We ran LDA on In2PBr (space group Pmn21) and found that its isotropic shear modulus μ (Hill approximation) is 12.20 GPa, its Young's modulus E in the Hill approximation is 30.65 GPa and its Poisson's ratio (Voigt–Reuss–Hill average) is 0.256. We ran PBEsol on monoclinic PtPdSi(100) (space group C2/m) (6.5 Å film) and found that its work function Φ is 4.7 eV.